DFT results

With r²SCAN, we obtain for a Zn atom (neighbours O at 1.83, 1.88 and 1.88 Å; nearest metal Zn at 2.95 Å; 2.43 Å from the defect) at an O vacancy (charge +2; the missing O was bonded to 2 In and 1 Zn; nearest metals Zn at 2.4 Å, Zn at 2.8 Å, In at 2.9 Å, Ga at 3.9 Å and Zn at 4.0 Å) in amorphous InGaZnO4 of low density (4.75 g/cm³) (remark: not checked against measurements; a learned potential made the glass; includes a lasting rearrangement of the glass; without the cell's charged background, about 0.2 eV higher per unit of positive charge; with the core hole its sign may differ) an initial-state Zn 1s binding energy relative to the average for zinc in the defect-free film of 0.79 eV and an initial-state Zn 1s core-level shift (CLS) from the same atom's binding energy in the pristine structure of 0.69 eV.